With r2SCAN molecular dynamics, we obtain for the recoil ejection of HfCl from the surface of amorphous HfO2 with 6.7 OH per nm², then modified (added HCl: 0.8 per nm²) (kick along the outward normal to the group HfCl as a whole, which has 6 Hf-O bonds to the surface and whose Hf lies 3.26 Å below the highest atom, 1.19 nm² cell at 0 K, one trajectory after a recoil of 20.41 eV, the departing fragment being the kicked atoms with any ligands that hung on them, less any that have broken away) (remark: may be off, as the trajectory didn't conserve energy well; a learned potential made the glass) a magnetic moment within the departing fragment's atomic spheres (at 13.3 fs) of 0.00 μB, a magnetic moment within the departing fragment's atomic spheres (at 25.3 fs) of 0.00 μB, a magnetic moment within the departing fragment's atomic spheres (at 41.8 fs) of 0.00 μB, a magnetic moment within the departing fragment's atomic spheres (at 59.8 fs) of 0.00 μB, a magnetic moment within the departing fragment's atomic spheres (at 79.3 fs) of 0.00 μB and a magnetic moment within the departing fragment's atomic spheres (at 101.8 fs) of 0.00 μB.